Simulation summary

| crystal | symmetry | case | theory | remark | result |
|---|---|---|---|---|---|
| NiSi2 | Fm-3m | B on Si's site | r2SCAN meta-GGA | not checked against measurements | one third of the trace of the isotropic elastic dipole tensor, Tr(P)/3 (positive if the defect expands the lattice) -8.4 eV |
| OH-covered Cu2O(100) (5.6 bridging OH per nm²), a model for native Cu oxide | - | reaction [C2H5O]* + MoCl5 → Cl* + [C2H5O]MoCl4 at a full inhibitor layer of ethanol (bound by EtOH + OH* → C2H5O* + H2O; 5.6 per nm²), 1.43 nm² slab cell, gas phase at 10 Pa | transition-state theory on r2SCAN+rVV10 | not checked against measurements; from a constrained structure, not a true saddle; the adsorbed precursor is ionized, so this holds only at about one per cell; with estimated vibrations | Arrhenius activation energy referenced to the adsorbed state at 400 °C 0.50 eV; log10 of the prefactor of the reaction from the adsorbed state in s⁻¹ at 400 °C 13.1; log10 of the rate constant from the adsorbed state in s⁻¹ at 400 °C 9.4 |
| gaseous NF2 | - | name: nitrogen difluoride | ωB97M-V without VV10//ωB97X-D3(BJ) | not checked against measurements | isotropic static electronic polarizability 2.20 Å³ |
| reaction IrCp(CO)2* → IrCp(CO)* + CO* on Ir(111) | - | - | harmonic transition-state theory on r2SCAN+rVV10//rev-vdW-DF2 | the same calculation in rev-vdW-DF2 missed its lab check on barriers | log10 k_fwd (s⁻¹) at 200 °C 9.7; log10 k_fwd (s⁻¹) at 300 °C 10.4; log10 k_fwd (s⁻¹) at 400 °C 10.9; log10 of the site-normalized backward rate constant in s⁻¹ at unit coverages, 300 °C 5.6; log10 of the fraction of gas-phase collisions with the surface that lead to reaction at 300 °C 0.0 |
| antipolar orthorhombic (Pbca) Hf0.5Zr0.5O2 doped with 6.25 cat.% Y, charge-compensated by oxygen vacancies on 1.56% of the O sites | - | polar-phase (111) in-plane lattice, ε_∥ = -2%, this phase in its lowest-energy epitaxial orientation, single quasirandom Hf15Zr15Y2O63 supercell | HSE06 on r2SCAN+rVV10 geometries | not checked against measurements | relative energy (polar Pca2_1 film = 0) -6.8 meV per formula unit |
| theta-Al2O3 | #12 | vacancy–fluorine complex (VO–FO), most stable configuration of each charge state | HSE06 hybrid DFT | not checked against measurements | defect relaxation volume for q = 0 1.2 Å³ |
| the gas-phase ligand exchange Ir(MeCp)(cod) + AlH3 → IrH(cod) + AlH2(MeCp) | - | cod: 1,5-cyclooctadiene | transition-state theory with Eckart tunneling on PBE0-D3(BJ)//ωB97X-D3(BJ) | not checked against measurements; in ωB97M-V at 300 °C it's limited by the products' separation, so only an upper bound; one step's saddle wasn't found in DFT | log10 of the bimolecular rate constant in cm³/(molecule·s) at 100 °C (high-pressure limit) -26.0; log10 of the bimolecular rate constant in cm³/(molecule·s) at 200 °C (high-pressure limit) -21.8; log10 of the bimolecular rate constant in cm³/(molecule·s) at 300 °C (high-pressure limit) -19.1; log10 of the bimolecular rate constant in cm³/(molecule·s) at 400 °C (high-pressure limit) -17.2 |
| the reaction CCCCC* → CCC* + C2* on Ru(10-15) | - | - | harmonic transition-state theory on rev-vdW-DF2 | this method missed its lab check on barriers | log10 k_fwd (s⁻¹) at 200 °C 5.6; log10 k_fwd (s⁻¹) at 300 °C 7.0; log10 k_fwd (s⁻¹) at 400 °C 8.0; log10 of the site-normalized backward rate constant in s⁻¹ at unit coverages, 300 °C -1.1 |
| InGaZnO4 quenched into the amorphous state at 270 K ps⁻¹ | - | O atom (bonded to 2 In, 1 Ga and 1 Zn; to 1 In, 1 Ga and 1 Zn without the defect; 3.36 Å from the defect) at interstitial H (charge -1; as a hydroxyl; nearest metals Zn at 2.6 Å, In at 2.6 Å, In at 2.7 Å, Ga at 3.0 Å and In at 3.4 Å) | LAK on r2SCAN geometries | such values missed their lab check; a learned potential made the glass; metals trap two of the electrons, and in HSE06 such forms are almost never as stable as charge +1 | C_Q (e²qQ/h) of ¹⁷O 1.12 MHz |
| clean (111) surface of platinum | - | one impact of a neutral 6.8 eV Xe atom, approach at 45° from perpendicular, extrapolated incoming path passing two first-layer Pt atoms at 1.63 and 1.95 Å, target temperature 0 K, depth increasing inward from the highest host atom | r2SCAN molecular dynamics | one trajectory, not a mean | distance from the impinging particle to its closest neighbor after 1.3 fs of simulation time 4.44 Å; distance from the impinging particle to its closest neighbor after 24 fs of simulation time 3.91 Å; distance from the impinging particle to its closest neighbor after 44.4 fs of simulation time 3.49 Å; distance from the impinging particle to its closest neighbor after 64.8 fs of simulation time 3.15 Å; distance from the impinging particle to its closest neighbor after 85.5 fs of simulation time 2.92 Å; distance from the impinging particle to its closest neighbor after 107.2 fs of simulation time 2.56 Å |
| zincblende Al0.75Sc0.25N with 8.33% Ga cation substitution | - | stress-free, Al32Sc12Ga4N48 SQS supercell, one configuration | r2SCAN+rVV10 | - | average Bader charge of Al 2.48 e; average Bader charge of Sc 1.87 e; average Bader charge of Ga 1.61 e; average Bader charge of N -2.26 e |
| bare C54-TiSi2(001) | - | surface Ti atom (bonded to 2 H and 8 Si, and to B of the adsorbate; 0.1 Å above the adsorbate-free surface's top heavy atom) beside reacted B2H6 (rearranged), coverage 0.64 per nm² | r2SCAN ΔSCF on r2SCAN+rVV10 geometries | its lab check passed, but had no case like this; the thin slab distorts; the surface is metastable, as it has a lower form; other products may be lower | Ti 2p3/2 core-level shift with respect to the substrate line 0.78 eV; initial-state part of BE(Ti 2p3/2) − BE(substrate Ti 2p3/2) 1.13 eV; Ti 2p3/2 XPS shift due to final-state effects, measured from the substrate's own peak -0.35 eV |
| 4H-SiC | #186 | interstitial iron atom (Fe_i), N↑ − N↓ equivalent to 3 μB at q = +1 and 2 μB at q = 0, higher-lying local minimum at q = +1 | HSE06 + one-dimensional multiphonon theory | from an extrapolated curve; other routes probably dominate; such values missed their lab check badly, and real capture can be far faster | direct non-radiative multiphonon capture cross-section for holes at 150 K, defect initially in charge state 0 4.8e-23 cm²; direct non-radiative multiphonon capture cross-section for holes at 450 K, defect initially in charge state 0 1.9e-22 cm²; C_p (300 K, direct multiphonon capture, defect charge q = 0 before capture) 6.7e-16 cm³/s; apparent activation energy E_σ for hole capture at charge 0, from the cross-section near 300 K 0.04 eV |
| unsupported (001) nanosheet comprising 6 cationic layers of m-HfO2 (P21/c) | - | after adsorption of 3 H2O per 26 Å² on each of the two surfaces | r2SCAN+rVV10 | the same calculation in HSE06 missed its lab check; some molecules are loosely bound and turn easily; sensitive to the arrangement of H; the k-mesh can miss a band edge | ionization energy (IE) from the bulk VBM to the mean vacuum level of the two faces 7.01 eV |
| Ta3N5 | #63 | substitutional chlorine on the nitrogen site (ClN), site 8f (3 × Ta, mean bond length 2.01 Å) | HSE06 hybrid DFT | - | shortest Cl–Ta separation, defect charge +2 2.45 Å; Cl off-site displacement, q = +2 0.91 Å |
| Si(100)-(2×1):H with one H per dimer atom | - | reaction Si-H* + HfCl4 → Si-Cl* + HfHCl3, 1.18 nm² slab cell, gas phase at 10 Pa | transition-state theory on optB88-vdW//r2SCAN+rVV10 | r2SCAN+rVV10 missed its lab check on sticking probabilities | log10(r_net / s⁻¹) per site at 150 °C, competing reactions neglected -8.3; log10(r_net / s⁻¹) per site at 250 °C, competing reactions neglected -6.7; log10(r_net / s⁻¹) per site at 350 °C, competing reactions neglected -5.6; log10(r_net / s⁻¹) per site at 450 °C, competing reactions neglected -4.9 |
| ZnTe | - | substitutional arsenic on the zinc site (AsZn) | DD-RSH-CAM | a further charge may be stable | highest stable defect charge state 1 e; lowest stable charge state -3 e |
| appearance of F⁺ from gaseous NbF2Cl under electron impact (co-products: NbFCl + 2 e⁻) | - | - | PBE0-D3(BJ)//ωB97X-D3(BJ) | not checked against measurements | thermodynamic threshold (T = 0 K) 23.20 eV |
| gaseous InH3(NHMe2)⁺ | - | doublet, in loosely held pieces, cation of: (dimethylamine)trihydridoindium | ωB97X-D3(BJ) | - | vibrational zero-point energy 3.215 eV |
| B at the Σ3 (111)[1-10] symmetric tilt grain boundary (coherent twin) in fcc Rh | - | interstitial, 1.33 solute atoms per nm² | r2SCAN meta-GGA | the solute's site lies off the boundary plane | shortest boron-rhodium distance 2.03 Å; Bader charge on the boron solute 0.31 e; grain boundary expansion relative to the clean boundary, measured along the boundary normal 0.06 Å |
| Lu surface vacancy on C15 Al2Lu(100) (Lu-terminated) | - | most stable termination, unreconstructed | RPBE + transition-state theory with r2SCAN vibrations | the same calculation in r2SCAN missed its lab check on pure metals' adatoms; a lower path may exist; this ideal face wouldn't be stable in equilibrium | log10 of the single-defect diffusivity D in cm²/s at T = 300 °C along the slower of two orthogonal in-plane directions -23.0 |
| Si2/RhAl(110) with mixed Al/Rh termination | - | - | r2SCAN+rVV10//rev-vdW-DF2 | the same calculation in rev-vdW-DF2 missed its lab check; an adsorbate's atoms are at most weakly bonded to each other | energy of formation from SiH4(g) and H2(g) -0.72 eV |
| the gas-phase reaction IrH(PF3)4 → Ir(PF3)4 + H | - | - | PBE0-D3(BJ) | not checked against measurements | ΔH_rxn at 298 K 338.4 kJ mol⁻¹; reaction entropy at 298 K and 1 bar 144 J/(mol K) |
| model 2 of the SiO2/Si(001) interface | - | Si atom (bonded to 1 O at 1.68 Å and 3 Si at 2.36 to 2.39 Å; 1.7 Å from the defect's centre; 2.5 Å into the Si from the interface) at a regular Si-Si bond with added 2 H (charge 0; 1.3 Å into the Si from the interface) in a stack | HSE06 ΔSCF | atoms' shifts narrowly missed their lab check; one small model of the interface; atoms move off their sites; the named bond stays whole, and another breaks; the frozen core made Si's shifts 12% too large in test molecules | Si 2p core-level shift relative to the same atom in the defect-free structure -0.05 eV |
| gaseous OsI2 | - | name: osmium diiodide | binary-encounter-Bethe (BEB) theory on Hartree-Fock orbitals with an ωB97M-V threshold | not checked against measurements; its ionization threshold is unsure; Hartree-Fock's electronic state may differ from DFT's | Maxwellian electron-impact ionization rate coefficient at T_e = 2 eV 6.9e-16 m³/s; Maxwellian electron-impact ionization rate coefficient at T_e = 3 eV 5.2e-15 m³/s; Maxwellian electron-impact ionization rate coefficient at T_e = 5 eV 3e-14 m³/s; Maxwellian electron-impact ionization rate coefficient at T_e = 10 eV 1.3e-13 m³/s |
| gas-phase reaction MoO2Br2 + SiH(OSiH3)3 → Mo(OSi(OSiH3)3)(OH)Br2 | - | second reactant: a molecular model of a hydride; surface modeled: silica | ωB97X-D3(BJ) | - | first reactant's Hirshfeld charge on molybdenum 0.83 e; H–Si bond length (reacting bond, second reactant) 1.47 Å; H–Si Mayer bond order in the second reactant (reacting bond) 0.97 |
| β-Si3N4(0001) with F and NH coverages of 6.0 and 6.0 nm⁻² | - | etch step (*N)2(*NH)SiF + H2O(g) → (*N)2SiF(OH)···*NH2 (H2O adding across the Si-N back bond (to *NH)), simulation cell of 1.50 nm² | HSE06-D3(BJ)//r2SCAN+rVV10 with a ωB97M-V cluster correction | r2SCAN+rVV10 missed its lab check on barriers | activation energy E_a with respect to the adsorbed reactant state 1.77 eV; ΔE‡ measured from the separated reactants 1.40 eV; backward activation energy E_a,b 0.74 eV |
| bare Mo(110) versus β-Si3N4(0001) with 6.0 OH and 6.0 NH per nm² | - | initial uptake of MoCl5 after the inhibitor pyridine (100 Pa; a layer with a one-molecule gap in each cell wherever it stays), precursor at 10 Pa | transition-state theory on optB88-vdW//r2SCAN+rVV10 (no better than guessing on published processes) | r2SCAN+rVV10 missed its lab check on sticking probabilities; first steps on ideal surfaces, not a film's selectivity; the slab has a lower form; this approach missed its lab check on selectivity; uptake on Mo(110) may be too high; uptake on hydroxylated Si3N4 may be too high | log10 of the uptake rate ratio, Mo(110) versus hydroxyl-terminated Si3N4, 400 °C 4.2 |
| Nb3B4 | Immm | r2SCAN structure, axes a < b < c | r2SCAN + spin-orbit coupling | - | ballistic conductance per unit area across the (001) plane 0.614 ×10¹⁵ S/m²; ballistic conductance per unit area across the (100) plane 0.807 ×10¹⁵ S/m²; ballistic conductance per unit area across the (010) plane 0.715 ×10¹⁵ S/m²; ballistic conductance per unit area across the (110) plane 0.725 ×10¹⁵ S/m²; ballistic conductance per unit area across the (101) plane 0.799 ×10¹⁵ S/m²; ballistic conductance per unit area across the (011) plane 0.710 ×10¹⁵ S/m² |
| appearance of F⁺ from gaseous WSF3 under electron impact (co-products: WSF2 + 2 e⁻) | - | - | B2GP-PLYP-D3(BJ)//ωB97X-D3(BJ) | not checked against measurements | thermodynamic threshold (T = 0 K) 22.23 eV |
| Ti impurity at the Sigma 11 (113) symmetric tilt boundary about [1-10] in fcc Al | - | Γ = 1/0.93 atoms/nm² | r2SCAN meta-GGA | only its sign was checked against measurements; may depend on the cell's size | free-surface minus interface segregation energy per solute atom (Rice-Wang, negative = embrittling), with the most stable site on either fracture surface 0.04 eV; areal change in separation energy caused by the solute, for the most favorable site on either fracture surface 0.01 J/m^2 |
| SiO2(101) surface (α-cristobalite) bearing 4.9 OH/nm² as single silanols | - | reaction O-AlCl2* + H → O-AlCl* + HCl (ligand's removal by a hydrogen atom; following O-H* + AlCl3 → O-AlCl2* + HCl; the grafted Al is bonded to one O and one OH of the surface), A = 1.63 nm² per surface cell | r2SCAN+rVV10 | not checked against measurements | energy barrier measured from the adsorbed state 0.98 eV; apparent barrier referenced to separated reactants 0.88 eV; activation energy of the reverse reaction starting from the adsorbed products 0.36 eV; E_a,overall incl. desorption (largest energy increase from any state to a later one) 1.02 eV |